According to rev-vdW-DF2, solid Re(C6H5O)(CO)3 (C6H5O has SMILES [O-]C=C1C=CC=C1) (P21/c molecular crystal with 4 formula units in the primitive unit cell) (remark: this method missed its lab check on differences between like compounds; this functional's sublimation energies depend on the pseudopotentials) has a static sublimation energy (no vibrations) of 107.4 kJ/mol, a sublimation enthalpy at 298 K of 101.4 kJ/mol, an energy to separate the crystal into unrelaxed molecules of 109.2 kJ/mol and an energy change of a free molecule on relaxing from its shape in the crystal of -1.9 kJ/mol. According to HSE06-D3//r2SCAN+rVV10, N2O on Ge(100)-(2×1) where every dimer carries one OH on one atom and one H on the other, the OH always on the same side of the row (coverage 0.78 per nm², reacted: split into N2 (unbound) and O (on Ge), 1 N-O bond opened) (remark: not checked against measurements; other products may be lower) has a reactive adsorption energy from the gas (negative if exothermic) of -3.29 eV. At the r2SCAN-D4//ωB97X-D3(BJ) level, W(CH3)6 + AlCl3 → W(CH3)5Cl + Al(CH3)Cl2 (gas-phase ligand exchange) (remark: not checked against measurements) shows a reaction enthalpy at 298 K of -18.4 kJ/mol. According to optB86b-vdW, a 5-layer stack of WSe2 in AbA CaC AbA BaB AcA stacking (sites lettered from the bottom, anions in capitals) (remark: not checked against measurements; sensitive to the choice of valence shells) has an interlayer binding energy (per interface) of 24.97 meV/Å². At the BEEF-vdW on rescaled rev-vdW-DF2 geometries level, Rh in place of one Al atom 4.0 Å below the Al-terminated Al3Ta(110) surface (remark: the same calculation in rev-vdW-DF2 missed its lab check on pure metals) shows a substitution energy (Rh taken from solid Rh, Al returned to solid Al) of 0.73 eV. At the PBEsol ΔSCF on HSE06 geometries level, an O atom (bonded to 2 Ga at 1.91 to 2.02 Å and 2 In at 2.17 to 2.48 Å; 4.4 Å from the defect's centre; 4.4 Å into the amorphous InGaZnO4 from the interface) at an O vacancy (charge +2; 0.9 Å into the amorphous InGaZnO4 from the interface) in a stack of a-HfO2 on a-InGaZnO4 (remark: atoms' shifts narrowly missed their lab check; one small model of the interface; includes a wider rearrangement of the stack) shows a core-level O 1s binding-energy shift (relative to the same atom without the defect) of 1.00 eV, an initial-state part of the O 1s shift (relative to the same atom without the defect) of 1.01 eV and a final-state (screening) part of the O 1s shift (relative to the same atom without the defect) of -0.01 eV. At the transition-state theory on PBEsol level, a single Sn adatom on Zr(0001) (remark: the same calculation in r2SCAN+rVV10 missed its lab check on barriers; only a scale, as the barrier is under 3 kT) shows a rate per path of hopping in the easiest direction (25 °C) of 2e+11 s⁻¹, a rate per path of hopping in the easiest direction (100 °C) of 3e+11 s⁻¹, a rate per path of hopping in the easiest direction (250 °C) of 4.8e+11 s⁻¹ and a rate per path of hopping in the easiest direction (400 °C) of 6.3e+11 s⁻¹. At the PBEsol ΔSCF on r2SCAN+rVV10 geometries level, a C atom (in C6H16HfN2; bonded to 3 H and N; one of 2 alike) of the adsorbed product of the step O-H* + O-Hf(NEtMe)3* → (O)2Hf(NEtMe)2* + HNEtMe (earlier: Hf(NEtMe)4 binds at O-H and loses NEtMe as HNEtMe) on OH-terminated amorphous HfO2 (6.7 OH nm⁻²) (0.84 nm⁻² coverage) (remark: its lab check passed, but had no case like this; one small patch, and a learned potential made the glass; the product may have lower forms) shows a core-level C 1s binding energy (from the vacuum level of the adsorbate-free surface, calibrated to one measured line) of 289.82 eV. At the RPBE ΔSCF on r2SCAN+rVV10 geometries level, a surface Cu atom (bonded to 9 Cu, and to N of the adsorbate; 0.2 Å above the adsorbate-free surface's top heavy atom; one of 2 alike) beside intact adsorbed SiMe(NMe2)3 on uncovered (111) face of copper (1.14 nm⁻² coverage) (remark: its lab check passed, but had no case like this) shows a core-level Cu 2p3/2 binding energy (from the Fermi level, calibrated to one measured line) of 932.44 eV and a core-level Cu 2p3/2 binding-energy shift (relative to the substrate's own line) of -0.37 eV. At the PBEsol ΔSCF on r2SCAN+rVV10 geometries level, an O atom (in C2H6GaO3; bonded to O and Ga; accepting an H bond from O) of the adsorbed product of the step O-GaMe2* + O3 → O-GaMe(OOOMe)* (earlier: GaMe3 binds at O-H and loses Me as CH4) on (101)-oriented α-cristobalite SiO2 with a single-silanol surface concentration of 4.9 × 10¹⁴ cm⁻² (0.61 nm⁻² coverage) (remark: not checked against measurements; the product may have lower forms) shows a core-level O 1s binding-energy shift (relative to O bonded to O in gaseous O3) of -3.94 eV. According to PBEsol on HSE06 geometries, As on Si's site next to Be on Si's site in 4H-SiC (P63mc) (4H polytype, charge 0, spin 1/2, on the hexagonal site of Si and the quasi-cubic site of Si, about C1 symmetry, nucleus: As with 4 C at 1.89 to 1.94 Å, part of the defect, 4.51 Å from the atom with the most spin) has a quadrupole coupling eQVzz/h of ⁷⁵As of -41.0 MHz and a net spin on the atom (in its Voronoi cell) of 0.003 electrons. At the LDA on r2SCAN+rVV10 geometries level, C2/m β-Ga2O3 as a free-standing (100) film of 6 cation layers (p(2×1), bare surfaces, 1 Al_Ga per 35 Å² cell in the top cation layer, hkl on a = 12.2, b = 3.0, c = 5.8 Å) (remark: not checked against measurements) shows a solution energy (taking up corundum and giving off β-Ga2O3) of 0.400 eV per Al and a change on doping in the vacuum-level step (face near the dopants minus far face) of -0.05 eV. At the ωB97M-V/SMD//B3LYP-D4 level, the second transition state in the aqueous cleavage of the Ge-O bond of Ge(OH)3-OGe(OH)3 (a cluster model of GeO2) by water (6 further explicit waters, in pure water, associative path; at this point: H transfer) shows a Ge-O Wiberg bond order (bond to the leaving group) of 0.68, an intrinsic atomic orbital charge on the central Ge of 1.72 e and an intrinsic atomic orbital charge on the leaving O of -0.95 e. At the DD-PBE0 + transition-state theory with r2SCAN prefactors level, interstitial H in amorphous In-Nb oxide (In:Nb = 5:1) (mean over sites) (remark: a learned potential made the glass; not checked against measurements) shows a log10 of the lowest-barrier hop's rate per second (charge +1, the proton moves to another O, at 100 °C) of 5.2, a log10 of the lowest-barrier hop's rate per second (charge +1, the proton moves to another O, at 250 °C) of 7.4 and a log10 of the lowest-barrier hop's rate per second (charge +1, the proton moves to another O, at 400 °C) of 8.6. According to r2SCAN+rVV10 on r2SCAN geometries, the recoil ejection of TiH from the surface of initially clean TiN(100) with 5.6 H atoms added per nm² (kick along the outward surface normal applied to TiH as a unit, 4 Ti-N and 1 Ti-H surface bonds, Ti 2.19 Å beneath the topmost atom, 0.71 nm² supercell, T = 0 K) (remark: not checked against measurements) has a frozen-atom removal energy (to take neutral TiH far away with every atom frozen) of 8.13 eV. At the RPBE level, Ti segregated to the coincidence interface between Cu(111) and W(110) (areal solute density 1/1.11 nm⁻², commensurate 10:8 surface cells, θ = 5.3°, ε(W) = -0.3%, -2.3%) (remark: the same calculation in r2SCAN missed its lab check; an idealized interface, with no sites tried inside the W; the conductor would break within itself first) shows a Rice-Wang change in the work of separation per solute atom (negative if embrittling) (solute on the Cu fracture surface) of 0.48 eV. At the r2SCAN+rVV10 on rescaled r2SCAN geometries level, N trapped at a vacancy of Nb in NbC (Fm-3m) (remark: not checked against measurements) shows a log10 of the vacancies per host atom needed to trap half of the N (100 °C) of -51.6, a log10 of the vacancies per host atom needed to trap half of the N (400 °C) of -28.7 and a log10 of the vacancies per host atom needed to trap half of the N (800 °C) of -18.1. According to r2SCAN on HSE06 geometries, S on N's site in wurtzite AlN (P63mc) (charge 0, spin 1/2, about Cs symmetry, nucleus: S with 4 Al at 2.21 to 2.31 Å, part of the defect, 2.31 Å from the atom with the most spin) has a quadrupole coupling eQVzz/h of ³³S of 1.41 MHz and a net spin on the atom (in its Voronoi cell) of 0.000 electrons. At the DFT (r2SCAN) level, a Zn atom (bonded to 4 O; 2.45 Å from the defect) at an O vacancy with one H 2.1 Å away (charge -1; as H on metal; the missing O was bonded to 1 Ga and 2 Zn; the metals nearest to the vacant site are Ga at 1.5 Å, Zn at 1.6 Å, Zn at 1.9 Å, Ga at 3.3 Å and Zn at 3.4 Å) in amorphous oxide with a metal composition of In:Ga:Zn = 1:1:4 (remark: not checked against measurements; a learned potential made the glass; it may ionize in a larger cell; metals trap two of the electrons, and in HSE06 such forms are almost never as stable as charge +1; without the cell's charged background, about 0.2 eV higher per unit of positive charge; with the core hole its sign may differ) shows an initial-state Zn 1s binding-energy shift (relative to its element's mean in the defect-free film) of -0.36 eV and an initial-state Zn 1s binding-energy shift (relative to the same atom without the defect) of 0.05 eV. At the DFT (r2SCAN) level, a Zn atom (with a share of the trapped electrons; neighbours O at 1.92, 2.02 and 2.05 Å; nearest metal In at 2.55 Å; 6.4 Å from the defect) at an O vacancy holding one H (charge -1; as H on metal; the missing O was bonded to 3 In and 1 Zn; nearest metals In at 2.0 Å, Zn at 2.4 Å, In at 2.4 Å, In at 2.5 Å and Zn at 2.9 Å) in amorphous In-Ga-Zn oxide (In:Ga:Zn = 2:1:3) (remark: such values missed their lab check; a learned potential made the glass; metals trap two of the electrons, and in HSE06 such forms are almost never as stable as charge +1; includes a lasting rearrangement of the glass; the sign means little, as η is near 1) shows a quadrupole coupling C_Q of ⁶⁷Zn of 20.2 MHz and a field-gradient asymmetry η of 0.98. At the hybrid DFT (HSE06) level, tantalum substituting for cadmium in CdTe (cadmium telluride) shows an emission width at 300 K (electron capture at charge +2) of 0.25 eV. According to LAK on r2SCAN geometries, an In atom (neighbours O at 2.06, 2.09, 2.14, 2.16 and 2.33 Å; nearest metal In at 3.23 Å; 7.03 Å from the defect) at an O vacancy holding one H (charge 0; as H on metal; the missing O was bonded to 2 Ga and 1 Zn; nearest metals Ga at 1.7 Å, Zn at 2.0 Å, Ga at 2.3 Å, Zn at 3.2 Å and Ga at 3.3 Å) in amorphous oxide with a metal composition of In:Ga:Zn = 1:3:6 (remark: a learned potential made the glass; this form is never the stable one in HSE06) has a net s spin on the atom (in its PAW sphere) of 0.002 electrons, a net p spin on the atom (in its PAW sphere) of 0.002 electrons and a net d spin on the atom (in its PAW sphere) of 0.001 electrons. At the G0W0 from r2SCAN + r2SCAN+rVV10 relaxation energies level, Nb on As's site in monoclinic As2Se3 (P21/c) (on the 4e site with 3 Se neighbours at a mean 2.43 Å) (remark: less sure for a partly filled d or f shell; not converged with the cell's size; not checked against measurements) shows a transition level above valence band (+2/+1) of 0.61 eV. At the level of a mean-field microkinetic model on rev-vdW-DF2 (worse than guessing on published processes), thermal ALD of Rh on Rh(100) with a Rh(MeCp)(chd) half-cycle then an O2 half-cycle (doses: 10 Pa for 2 s then 100 Pa for 10 s, with 5 s purges, chd: 1,3-cyclohexadiene) (remark: this model missed its lab check; the model has no sink for the precursor's carbon, so any that stays limits growth; saturation is unsure, as dense layers rebuild the surface; self-limited growth) shows a net Rh growth per cycle (200 °C) of 2.8 atoms/nm², a net Rh growth per cycle (300 °C) of 2.9 atoms/nm² and a net Rh growth per cycle (400 °C) of 2.3 atoms/nm². According to HSE06 on r2SCAN geometries, an O atom (bonded to 1 In, 1 Ga and 1 Zn at 1.85 to 2.04 Å) in amorphous oxide with a metal composition of In:Ga:Zn = 1:4:1 (sample 6, generated by quenching, no defect introduced) (remark: such values missed their lab check; a learned potential made the glass) has a quadrupole coupling C_Q of ¹⁷O of 4.82 MHz. According to ωB97X-D3(BJ), an intermediate of the gas-phase ligand exchange PtHCl(CO)2 + SiH4 → PtH2(CO)2 + SiH3Cl (singlet, whose only reacting bonds are the old Pt-Cl and the new Pt-H) has a Si-Cl distance (bond that the reaction forms) of 3.26 Å and a Si-Cl Mayer bond order (bond that the reaction forms) of 0.06. According to rev-vdW-DF2, IrO(hfac) adsorbed on Ir(100) (hfac: hexafluoroacetylacetonate) has a longest C-F bond length within the adsorbate of 1.36 Å. According to hybrid DFT (HSE06), the complex formed by a hydrogen interstitial defect and a vacancy on the gallium sublattice in monoclinic gallium oxide (Ga site type: 4 × O at mean 1.84 Å, spin polarization 1 μB at q = -1 and 0 μB at q = -2, metastable minimum used for q = -2) (remark: the host also self-traps holes; such values missed their lab check) has an emission width at 0 K (hole capture at charge -2) of 0.55 eV. At the DD-PBE0 on HSE06 geometries level, Si on La's site next to Sr on La's site in hexagonal La2O3 (P-3m1) (charge +1, spin 1/2, about C1 symmetry, nucleus: Sr with 6 O at 2.40 to 2.78 Å, part of the defect, 5.51 Å from the atom with the most spin) (remark: a lower, rearranged state exists; the isotropic part lacks core polarization) shows an isotropic ⁸⁷Sr hyperfine coupling a of 0.07 MHz and an axial ⁸⁷Sr hyperfine coupling b (A∥ = a + 2b) of -0.04 MHz. According to PBE0-D3(BJ)//ωB97X-D3(BJ), the gas-phase ligand exchange Ni(Me-amd)2 + BH3 → NiH(Me-amd) + BH2N(C(CH3)(NCH3))(CH3) (Me-amd: N,N'-dimethylacetamidinate) (remark: not checked against measurements; spin-contaminated) has a transition-state enthalpy at 298 K (relative to the separated reactants, singlet path, step 1 of 2) of -137.0 kJ/mol. At the DD-r2SCAN level, the complex formed by phosphorus substituting for silicon and germanium substituting for silicon in beta-silicon nitride (spin state with total moment 1 μB for defect charge 0 and 0 μB for defect charge -1, metastable form of the defect at charge 0) (remark: one charge is never the lowest (negative U); it has rearranged away from the named sites) shows a mass-weighted displacement ΔQ between the charge states (0/-1) of 8.55 amu^½ Å and a largest displacement of an atom between the charge states (0/-1) of 1.40 Å. At the hybrid DFT (HSE06) level, the complex formed by an oxygen self-interstitial and titanium substituting for zirconium in monoclinic zirconia (P21/c) (ground-state structure at each charge state q) (remark: not checked against measurements) shows a relaxation volume (charge -2, Fermi level at the valence band top) of -3.5 Å³, a relaxation volume (charge -2, Fermi level at the conduction band bottom) of -2.3 Å³, a slope of the formation energy with tensile biaxial strain in the (001) plane (charge -2, Fermi level at the valence band top) of 52 meV/% and a slope of the formation energy with tensile strain under uniaxial stress along [100] (charge -2, Fermi level at the valence band top) of 46 meV/%.